Calculations on a •N≡Al2Ga dangling bond with an added F, near the interface of Si3N4 on polar-face Al0.25Ga0.75N (1.0 Å from the Si3N4/N-face Al0.25Ga0.75N(000-1) interface (interface 2), on the Al0.25Ga0.75N side) with HSE06 (remark: one site in one model; the site was built around H, so may be tight; a lower structure may be missing; the passivant doesn't stay bonded at the defect; the defect moves or rebonds away from this site; its depth differs with its charge; not checked against measurements) yield a binding energy (bound if positive) versus interstitial F at a depth of 6.0 Å in Al0.25Ga0.75N, Fermi energy at mid-gap of Al0.25Ga0.75N of 1.61 eV and a F binding energy, interstitial reference 6.0 Å into the Al0.25Ga0.75N (positive = bound), n-type limit with E_F at the Al0.25Ga0.75N CBM of 1.43 eV.